Computed values

Formula  Symmetry  Method  Hill shear modulus [GPa]  Young's modulus E in the Hill approximation [GPa]  Elastic stiffness c11 [GPa]  Elastic stiffness c12 [GPa]  Elastic stiffness c13 [GPa]  Elastic stiffness c33 [GPa]
Ir₃Nb₂Zn  P4/mmm  MACE-MPA-0 (machine-learned potential)  86.60  230.9  367.8  138.1  195.6  285.7
CrPt₆Zr  P4/mmm  SevenNet-l3i5 (machine-learned potential)  68.63  186.1  276.7  184.2  178.6  299.5
Tl4SeS  R-3m  MACE-MPA-0 (machine-learned potential)  6.22  16.20  26.53  10.63  9.28  15.83
Bi₂Hf₃RuZr₃  P6̄2m  SevenNet-l3i5 (machine-learned potential)  20.74  58.43  138.8  111.5  94.06  109.8